DFT results

Formula & Space group & Case & Method & Result \\
\hline
BFe$_6$P(20$\bar{1}$) surface & C2 & slab: large & learned potential, on a structure that it relaxed and DFT didn't & adsorption energy of H by a learned potential, on a structure that it relaxed and DFT didn't -0.43 eV; adsorption energy of O by a learned potential, on a structure that it relaxed and DFT didn't -0.47 eV; adsorption energy of H less that of O by a learned potential, on a structure that it relaxed and DFT didn't 0.04 eV \\
IrZnZr$_2$(111) surface & P2$_1$/m & slab: large & learned potential, on a structure that it relaxed and DFT didn't & adsorption energy of H by a learned potential, on a structure that it relaxed and DFT didn't -0.74 eV \\
ErNiSi$_3$(131) surface & Cmmm & - & learned potential, on a structure that it relaxed and DFT didn't & adsorption energy of H by a learned potential, on a structure that it relaxed and DFT didn't -0.30 eV; adsorption energy of CO by a learned potential, on a structure that it relaxed and DFT didn't -1.43 eV; adsorption energy of H less that of CO by a learned potential, on a structure that it relaxed and DFT didn't 1.13 eV \\
TiCu2 & Cmcm & (001) surface, slab: large & learned potential, on a structure that it relaxed and DFT didn't & adsorption energy of H by a learned potential, on a structure that it relaxed and DFT didn't -0.50 eV \\